Calculated properties

crystal; case; theory; remark; result
amorphous HfO₂ film surface with an areal OH density of 6.7/nm²; "reaction [C2H5O]* + Hf(NEtMe)4 → NEtMe* + [C2H5O]Hf(NEtMe)3 (Hf(NEtMe)4 = tetrakis(ethylmethylamido)hafnium) at a full inhibitor layer of ethanol (bound by EtOH + OH* → C2H5O* + H2O; 5.9 per nm²), 1.19 nm² cell, gas at 10 Pa"; transition-state theory on rev-vdW-DF2//r²SCAN+rVV10; "not checked against measurements; crowded by its periodic images; from a constrained structure, not a true saddle; one patch of a glass that a learned potential made; with estimated vibrations"; "log10 of the net rate per site in s⁻¹, ignoring competing reactions (150 °C) -34.5; log10 of the net rate per site in s⁻¹, ignoring competing reactions (250 °C) -29.3; log10 of the net rate per site in s⁻¹, ignoring competing reactions (350 °C) -25.7"
clean copper (111) surface; "reaction HfCp(NMe2)3 → C11H22HfN3* + H* (by C-H scission; HfCp(NMe2)3 = (cyclopentadienyl)tris(dimethylamido)hafnium) at a full inhibitor layer of isopropanol (bound by iPrOH → C3H7O* + ½ H2; 3.4 per nm²), 1.48 nm² cell, gas at 10 Pa"; transition-state theory on rev-vdW-DF2//r²SCAN+rVV10; "not checked against measurements; a product has no bond to the surface, and might desorb; assumes that the H is carried off; the inhibitors move aside, over an unknown barrier; with estimated vibrations"; "log10 of the net rate per site in s⁻¹, ignoring competing reactions (150 °C) -9.8; log10 of the net rate per site in s⁻¹, ignoring competing reactions (250 °C) -8.5; log10 of the net rate per site in s⁻¹, ignoring competing reactions (350 °C) -7.5"
clean ruthenium (0001) surface; "reaction HfCp2Me2 → C12H15Hf* + H* (by C-H scission; HfCp2Me2 = bis(cyclopentadienyl)dimethylhafnium) at a full inhibitor layer of butanal (bound by butanal → C4H7O* + ½ H2; 3.8 per nm²), 1.57 nm² cell, gas at 10 Pa"; transition-state theory on r²SCAN+rVV10; "not checked against measurements; assumes that the H is carried off; the inhibitors move aside, over an unknown barrier; with estimated vibrations"; "log10 of the net rate per site in s⁻¹, ignoring competing reactions (150 °C) -17.1; log10 of the net rate per site in s⁻¹, ignoring competing reactions (250 °C) -14.5; log10 of the net rate per site in s⁻¹, ignoring competing reactions (350 °C) -12.7"
Mo(110) + (2×1)-O(3-fold hollow) at θ = 1/2; "reaction HfCl4 → HfCl3* + Cl* at a full inhibitor layer of butanethiol (bound by BuSH → C4H9S* + ½ H2; 5.0 per nm²), less one molecule per cell,, 1.82 nm² cell, gas at 10 Pa"; transition-state theory on r²SCAN+rVV10; "not checked against measurements; from a constrained structure, not a true saddle; the inhibitors move aside, over an unknown barrier; the product can fall back, so it assumes a further step that takes 1 s; the reference layer relaxed to a lower form; the top may be a constrained point on the way into the layer; with estimated vibrations"; "log10 of the net rate per site in s⁻¹, ignoring competing reactions (150 °C) -2.5; log10 of the net rate per site in s⁻¹, ignoring competing reactions (250 °C) -4.6; log10 of the net rate per site in s⁻¹, ignoring competing reactions (350 °C) -6.0"
wurtzite-phase ZnO(0001) hydroxylated to a coverage of 5.6 bridge-bonded OH per nm²; reaction O-H* + Hf(NEtMe)4 → O-Hf(NEtMe)3* + HNEtMe (Hf(NEtMe)4 = tetrakis(ethylmethylamido)hafnium), 1.08 nm² cell, gas at 10 Pa; transition-state theory on optB88-vdW//r²SCAN+rVV10; "r2SCAN+rVV10 missed its lab check on sticking probabilities; crowded by its periodic images; includes a rearrangement of the surface; other bonds change too; the polar slab has an unscreened field; with estimated vibrations"; "log10 of the net rate per site in s⁻¹, ignoring competing reactions (150 °C) 4.1; log10 of the net rate per site in s⁻¹, ignoring competing reactions (250 °C) 4.1; log10 of the net rate per site in s⁻¹, ignoring competing reactions (350 °C) 4.0; log10 of the net rate per site in s⁻¹, ignoring competing reactions (450 °C) 4.0"
W(110) + (2×1)-O(3-fold hollow) at θ = 1/2; "reaction MoO2Cl2 → MoO2Cl* + Cl* at a full inhibitor layer of (dimethylamino)trimethylsilane (bound by SiMe3(NMe2) → SiC3H9* + C2H6N*; 1.2 per nm²), less one molecule per cell,, 1.70 nm² cell, gas at 10 Pa"; transition-state theory on optB88-vdW//r²SCAN+rVV10; "not checked against measurements; from a constrained structure, not a true saddle; the product can fall back, so it assumes a further step that takes 1 s; with estimated vibrations"; "log10 of the net rate per site in s⁻¹, ignoring competing reactions (250 °C) 2.9; log10 of the net rate per site in s⁻¹, ignoring competing reactions (400 °C) 2.0; log10 of the net rate per site in s⁻¹, ignoring competing reactions (550 °C) -0.6"
Si₀.₅Ge₀.₅(100)(2×1) at 1 ML H coverage (one H on each dimer atom); reaction Ge-H* + Ru(tmm)(CO)3 → Ge-Ru(CO)3(tmm·H)* (Ru(tmm)(CO)3 = tricarbonyl(trimethylenemethane)ruthenium), 1.22 nm² cell, gas at 10 Pa; transition-state theory on r²SCAN+rVV10; "this method missed its lab check on sticking probabilities; a higher saddle may lie on the way; an unconfirmed saddle; from a constrained structure, not a true saddle; one random arrangement of the alloy"; "log10 of the net rate per site in s⁻¹, ignoring competing reactions (250 °C) -10.7; log10 of the net rate per site in s⁻¹, ignoring competing reactions (350 °C) -8.9; log10 of the net rate per site in s⁻¹, ignoring competing reactions (450 °C) -7.8"
amorphous SiO₂ film surface with an areal OH density of 4.1/nm²; "reaction [C6H5O]* + Ru(tmm)(CO)3 → [C6H5O]Ru(tmm)(CO)2* + CO (Ru(tmm)(CO)3 = tricarbonyl(trimethylenemethane)ruthenium) at a full inhibitor layer of phenol (bound by phenol + OH* → C6H5O* + H2O; 4.1 per nm²), less one molecule per cell,, 1.45 nm² cell, gas at 10 Pa"; transition-state theory on optB88-vdW//r²SCAN+rVV10; "not checked against measurements; from a constrained structure, not a true saddle; one patch of a glass that a learned potential made; the slab has a lower form; with estimated vibrations"; "log10 of the net rate per site in s⁻¹, ignoring competing reactions (150 °C) -21.5; log10 of the net rate per site in s⁻¹, ignoring competing reactions (250 °C) -17.7; log10 of the net rate per site in s⁻¹, ignoring competing reactions (350 °C) -15.1"
bare TiN(100); "reaction [C5H7N2]* + Ru(tmm)(CO)3 → [C5H7N2]Ru(tmm)(CO)2* + CO (Ru(tmm)(CO)3 = tricarbonyl(trimethylenemethane)ruthenium) at a full inhibitor layer of 1,3-dimethylimidazol-2-ylidene (bound by IMe → C5H7N2* + ½ H2; 3.4 per nm²), less one molecule per cell,, 1.78 nm² cell, gas at 10 Pa"; transition-state theory on r²SCAN+rVV10; "not checked against measurements; from a constrained structure, not a true saddle; the final products' energy is unknown; with estimated vibrations"; "log10 of the net rate per site in s⁻¹, ignoring competing reactions (150 °C) -38.3; log10 of the net rate per site in s⁻¹, ignoring competing reactions (250 °C) -31.4; log10 of the net rate per site in s⁻¹, ignoring competing reactions (350 °C) -26.7"
amorphous Si₃N₄ surface with 4.3 NH₂ nm⁻² and 4.3 NH nm⁻²; reaction N-H* + SiHCl3 → N-SiHCl2* + HCl, 1.16 nm² cell, gas at 10 Pa; transition-state theory on ωB97M-V//r²SCAN+rVV10; "r2SCAN+rVV10 missed its lab check on sticking probabilities; a lower path may exist; an adduct forms first, over the path's highest saddle; includes a surface proton's move; its edge-sharing tetrahedra may be unusually reactive; one patch of a glass that a learned potential made; the adsorbed by-product has given its proton to another atom; the slab has a lower form"; "log10 of the net rate per site in s⁻¹, ignoring competing reactions (150 °C) 1.4; log10 of the net rate per site in s⁻¹, ignoring competing reactions (250 °C) 1.0; log10 of the net rate per site in s⁻¹, ignoring competing reactions (350 °C) 0.7; log10 of the net rate per site in s⁻¹, ignoring competing reactions (450 °C) 0.5"
amorphous MoO3 with 4.1 OH per nm² (a model of molybdenum's native oxide), carrying the product of Ru(dmbd)(CO)3 → Ru(dmbd)(CO)2* + CO; reaction Ru(dmbd)(CO)2* + H2 → Ru(dmbd)(CO)2(H2) (which leaves the surface), 1.46 nm² cell, gas at 10 Pa; transition-state theory on optB88-vdW//r²SCAN+rVV10; "not checked against measurements; a lower path may exist; a spin crossing wasn't calculated; a structure isn't fully relaxed; its electronic state is in doubt; no saddle was found; one patch of a glass that a learned potential made; the precursor's own reaction is doubtful"; "log10 of the net rate per site in s⁻¹, ignoring competing reactions (150 °C) -11.3; log10 of the net rate per site in s⁻¹, ignoring competing reactions (250 °C) -7.7; log10 of the net rate per site in s⁻¹, ignoring competing reactions (350 °C) -5.3; log10 of the net rate per site in s⁻¹, ignoring competing reactions (450 °C) -3.6"
hydroxylated m-ZrO₂(1̄11) slab carrying 4.5 bridging OH per nm²; "reaction O-H* + Zr(NMe2)4 → O-Zr(NMe2)3* + HNMe2 (Zr(NMe2)4 = tetrakis(dimethylamido)zirconium) at a full inhibitor layer of butanethiol (bound by BuSH + OH* → C4H9S* + H2O; 3.0 per nm²), 1.33 nm² cell, gas at 10 Pa"; transition-state theory on rev-vdW-DF2//r²SCAN+rVV10; "not checked against measurements; an unconfirmed saddle; other bonds change too; the true top may be higher; with estimated vibrations"; "log10 of the net rate per site in s⁻¹, ignoring competing reactions (150 °C) -3.1; log10 of the net rate per site in s⁻¹, ignoring competing reactions (250 °C) -4.0; log10 of the net rate per site in s⁻¹, ignoring competing reactions (350 °C) -4.5"
bare TaN(100), cubic phase, distorted; "reaction Hacac → C5H8O2* (in which its C bonds to the surface's N; Hacac = acetylacetone (enol)), 1.54 nm² cell, gas at 10 Pa"; transition-state theory on optB88-vdW//r²SCAN+rVV10; "r2SCAN+rVV10 missed its lab check on sticking probabilities; a structure isn't fully relaxed; its electronic state is in doubt; the ideal slab's distortion is peculiar to this cell; the product can fall back, so it assumes a further step that takes 1 s; with estimated vibrations"; "log10 of the net rate per site in s⁻¹, ignoring competing reactions (150 °C) -13.2; log10 of the net rate per site in s⁻¹, ignoring competing reactions (250 °C) -10.7; log10 of the net rate per site in s⁻¹, ignoring competing reactions (350 °C) -9.0; log10 of the net rate per site in s⁻¹, ignoring competing reactions (450 °C) -7.8"
hydroxylated (0001) surface of hexagonal La₂O₃ with 10.0 OH groups per nm²; "reaction O-H* + Hf(NMe2)4 → O-Hf(NMe2)3* + HNMe2 (Hf(NMe2)4 = tetrakis(dimethylamido)hafnium) at a full inhibitor layer of butanethiol (bound by BuSH + OH* → C4H9S* + H2O; 5.8 per nm²), 1.20 nm² cell, gas at 10 Pa"; transition-state theory on r²SCAN+rVV10; "not checked against measurements; from a constrained structure, not a true saddle; the final products' energy is unknown; the slab has a lower form; the surface has many forms, and lower ones may exist; with estimated vibrations"; "log10 of the net rate per site in s⁻¹, ignoring competing reactions (150 °C) -128.8; log10 of the net rate per site in s⁻¹, ignoring competing reactions (250 °C) -105.7; log10 of the net rate per site in s⁻¹, ignoring competing reactions (350 °C) -90.1"
amorphous Al₂O₃ film surface with an areal OH density of 7.2/nm²; "reaction O-H* + AlMe2(OiPr) → O-AlMe2* + iPrOH (AlMe2(OiPr) = isopropoxodimethylaluminium) at a full inhibitor layer of (dimethylamino)trimethylsilane (bound by SiMe3(NMe2) + H* → SiC3H9* + C2H7N; 2.7 per nm²), 1.11 nm² cell, gas at 10 Pa"; transition-state theory on optB88-vdW//r²SCAN+rVV10; "not checked against measurements; one patch of a glass that a learned potential made; the slab has a lower form; the top may be a constrained point on the way into the layer; with estimated vibrations"; "log10 of the net rate per site in s⁻¹, ignoring competing reactions (150 °C) -0.6; log10 of the net rate per site in s⁻¹, ignoring competing reactions (250 °C) -1.4; log10 of the net rate per site in s⁻¹, ignoring competing reactions (350 °C) -1.9"